harmonic transition-state theory on RPBE//rev-vdW-DF2 gives the reaction Co(CO)2(NO)* → Co(CO)(NO)* + CO* on Si-terminated CoSi2(111) (remark: no saddle, as the path falls straight to the products; a reactant or product has no intact minimum) a log10 of the backward rate constant in s⁻¹ (300 °C, per site at unit coverages) of 5.1.
DD-r²SCAN predicts that interstitial F next to interstitial F in InGaZnO4 in P2/m (with its cations ordered, in its lowest form at each charge) (remark: not checked against measurements) has a transition level above valence band (0/-2) of 2.43 eV, a pressure coefficient of the transition level's height above the valence band (0/-2) of -14 meV/GPa and a pressure coefficient of the transition level's depth below the conduction band (0/-2) of 37 meV/GPa.
HSE06 ΔSCF predicts that an O atom (bonded to 1 Si at 1.58 Å and 1 In at 1.98 Å with an angle of 141°; 2.1 Å into the amorphous SiO2 from the interface) in a stack of all-amorphous SiO2-on-InGaZnO4 stack (remark: atoms' shifts narrowly missed their lab check; one small model of the interface; includes this model's interface dipole) has a core-level O 1s binding-energy shift (relative to the mean line inside the amorphous InGaZnO4) of -0.26 eV.
CCSD(T)//ωB97X-D3(BJ) gives the gas-phase dissociative electron attachment e⁻ + c-C4H8 → C4H7⁻ (SMILES [CH]1CCC1) + H (parent molecule: cyclobutane) (remark: not checked against measurements) a thermochemical threshold energy at 0 K of 4.28 eV.